Calculated properties

optB88-vdW//rev-vdW-DF2 predicts that SiFI(ads) on HfSi(210) (Si-term., b < c < a) (remark: the same calculation in rev-vdW-DF2 missed its lab check) has an E_f (vs. HF(g), SiH4(g), HI(g), H2(g)) of -3.06 eV.
DFT-r2SCAN predicts that brittle cleavage along a (111) sheet of W solutes occupying Rh lattice sites in Rh (rhodium metal) in Fm-3m, #225 (4.0 W per nm² or 1 per 4 primitive cells of the plane, neutral cell, cut between atomic planes 2.19 Å apart) (remark: r2SCAN probably overstates the clean faces' magnetism) has a decohesion energy without relaxation at a separation of 0.25 Å beyond the equilibrium interplanar spacing of 0.478 J/m2, a decohesion energy without relaxation at a separation of 0.45 Å beyond the equilibrium interplanar spacing of 1.189 J/m2, a decohesion energy without relaxation at a separation of 0.65 Å beyond the equilibrium interplanar spacing of 1.929 J/m2, a decohesion energy without relaxation at a separation of 0.9 Å beyond the equilibrium interplanar spacing of 2.753 J/m2, a decohesion energy without relaxation at a separation of 1.4 Å beyond the equilibrium interplanar spacing of 3.908 J/m2 and a decohesion energy without relaxation at a separation of 2.2 Å beyond the equilibrium interplanar spacing of 4.728 J/m2.